We ran HSE06 on interstitial Cl in zinc-blende ZnS (F-43m) and found that its nearest-neighbor Cl-S distance (charge state +1) is 2.09 Å and its nearest-neighbor Cl-Zn distance (charge state -1) is 2.34 Å.